Simulation summary

compound & symmetry & system & functional & EA [eV] \\
\hline
In4GaAs4Sb & Cm & (010) surface, 6.5 Å film & r²SCAN & 4.5 \\